| Formula | Space group | Theory | Result |
|---|---|---|---|
| IrCo2Zr5 | No. 140 | r2SCAN | width of the photon-energy range with hyperbolic dispersion 0.00 eV; ⟨ε2^inter⟩ (800–2500 nm) 52 |
| CaBPO5 | P3121 | r2SCAN | average Ca Bader charge 1.70 e; average B Bader charge 2.45 e; average P Bader charge 3.88 e; average O Bader charge -1.60 e |